Computed values

WGeAs(110) surface (space group C2/m, monoclinic), 12.1 Å thick / optB88-vdW (remark: doubtful: it includes the strain energy of another functional's geometry) / surface energy: 1.5 J/m²
HfPbO3(110) surface (space group C2/m, monoclinic), 14.9 Å thick / BEEF-vdW (remark: doubtful: it includes the strain energy of another functional's geometry) / surface energy: 0.6 J/m²
RhTi2(110) surface (space group I4/mmm, tetragonal), 4.3 Å thick / DFT-PBEsol / surface energy: 2.3 J/m²
VTaB4(11-20) surface (space group P6/mmm, hexagonal), 7.6 Å thick / HSE12s (remark: doubtful: it includes the strain energy of another functional's geometry) / surface energy: 2.9 J/m²
FeMnCaSi2(100) surface (space group I-4m2, tetragonal), 3.8 Å thick / HISS (remark: doubtful: it includes the strain energy of another functional's geometry) / surface energy: 1.2 J/m²
ZnNiCoTi(110) surface (space group F-43m, cubic), 6.1 Å thick / SevenNet-l3i5 (machine-learned potential) / surface energy: 1.5 J/m²
Hf2CSe(11-20) surface (space group R3m, rhombohedral), 6.8 Å thick / HSE03 (remark: doubtful: it includes the strain energy of another functional's geometry) / surface energy: 2.2 J/m²
LaPt2Ge (space group Pnma), (100) surface, 3.8 Å film / PET-OMAD-S (machine-learned potential) / surface energy: 1.2 J/m²